rMS-RPBEl run on triclinic Y2Sc4As3Te3 in #2 (remark: doubtful: it includes the strain energy of another functional's geometry) finished: energy of mixing from Sc2AsTe and Y2AsTe in the R-3m structure = 11.74 meV/atom